First-principles data

1. adsorbate-free Si(100) with p(2×2) dimer buckling, reaction SiHCl3 → SiHCl2* + Cl*, lateral cell area: 1.18 nm²: r2SCAN+rVV10 (remark: this method missed its lab check on barriers; a lower path may exist) activation energy from the adsorbed state 0.16 eV, ΔE_TS (vs. separated reactants) -0.26 eV
2. OH-covered amorphous SiO2 (4.1 nm⁻²), etch step (*O)SiF3 + HF(g) + H2O(g) → *OH + H2O(g) + SiF4(g) (HF breaking the last Si-O back bond, with H2O as the proton's relay; once the site has reacted with 1 HF), four-coordinate silicon site, initial bond distances 1.56, 1.57 and 1.57 Å to fluorine and 1.59 Å to oxygen, 1.45 nm² cell: HSE06-D3(BJ)//r2SCAN+rVV10 (remark: r2SCAN+rVV10 missed its lab check on barriers; a barrierless path may exist; one patch of a glass that a learned potential made; one site of one small amorphous model; the surface is metastable, as it has a lower form) activation barrier relative to the adsorbed state 0.52 eV, apparent activation barrier relative to the separated reactants -0.79 eV, E_TS − E_intermediate for the reverse step 0.22 eV, overall barrier including desorption (largest rise from any state to a later one) 1.23 eV